Calculated properties

## Ti5TaSn2 (space group P-4m2)
DFT-r2SCAN results
EFG Vzz (Ta): 9.93 ×10²¹ V/m²
asymmetry parameter of the electric field gradient at Ta: 0.00
Ta quadrupolar coupling constant CQ (absolute value): 761 MHz
Ta NQR frequency ν_NQR (highest line): 163 MHz
EFG Vzz (Sn): 0.87 ×10²¹ V/m²
asymmetry parameter of the electric field gradient at Sn: 0.72

## EuCd11 (space group I41/amd)
DFT-r2SCAN results
EFG Vzz (Eu): -1.03 ×10²¹ V/m²
asymmetry parameter of the electric field gradient at Eu: 0.00
Eu quadrupolar coupling constant CQ (absolute value): 22.5 MHz
Eu NQR frequency ν_NQR (highest line): 6.74 MHz

## Cs₃K₂NpF₉ (space group P3̄m1)
r2SCAN+U results
EFG Vzz (K): -0.49 ×10²¹ V/m²
asymmetry parameter of the electric field gradient at K: 0.00
K quadrupolar coupling constant CQ (absolute value): 0.710 MHz
K NQR frequency ν_NQR (highest line): 0.355 MHz

## K₃Pu₂ZrSe₆ (space group C2/m)
r2SCAN+rVV10 results
EFG Vzz (Zr): 1.09 ×10²¹ V/m²
asymmetry parameter of the electric field gradient at Zr: 0.45
Zr quadrupolar coupling constant CQ (absolute value): 4.62 MHz
Zr NQR frequency ν_NQR (highest line): 1.34 MHz

## Li₂ZrTeO₆ (space group R3)
DFT-r2SCAN results
EFG Vzz (Zr): -1.31 ×10²¹ V/m²
asymmetry parameter of the electric field gradient at Zr: 0.00
Zr quadrupolar coupling constant CQ (absolute value): 5.56 MHz
Zr NQR frequency ν_NQR (highest line): 1.67 MHz
EFG Vzz (Te): -0.60 ×10²¹ V/m²
asymmetry parameter of the electric field gradient at Te: 0.00

## Tl2Nb3Cl9 (space group C2/m)
r2SCAN+rVV10 results
EFG Vzz (Tl): 7.33 ×10²¹ V/m²
asymmetry parameter of the electric field gradient at Tl: 0.89

## Y2ScMgO (space group P4/mmm)
DFT-r2SCAN results
EFG Vzz (Y): -0.38 ×10²¹ V/m²
asymmetry parameter of the electric field gradient at Y: 0.89
EFG Vzz (Sc): -3.35 ×10²¹ V/m²
asymmetry parameter of the electric field gradient at Sc: 0.00
Sc quadrupolar coupling constant CQ (absolute value): 17.8 MHz
Sc NQR frequency ν_NQR (highest line): 3.82 MHz

## FrK₄Br₅ (space group Immm)
r2SCAN+rVV10 results
EFG Vzz (Fr): 15.5 ×10²¹ V/m²
asymmetry parameter of the electric field gradient at Fr: 0.49